[r²SCAN] Pb2ScUS6 (P21/c): magnitude of m_s(U) with SOC = 1.07 Bohr magnetons
[r2SCAN+U+rVV10] UVCl₆ (No. 12): magnitude of m_s(U) with SOC = 1.81 Bohr magnetons, magnitude of m_s(V) with SOC = 2.41 Bohr magnetons
[r²SCAN] Cs₃PuF₇ (No. 8): magnitude of m_s(Pu) with SOC = 3.36 Bohr magnetons, spin contribution to the total magnetic moment with SOC = 3.84 μB per formula unit
[r²SCAN] ScZrAuZn (No. 25): magnitude of m_s(Zr) with SOC = 0.44 Bohr magnetons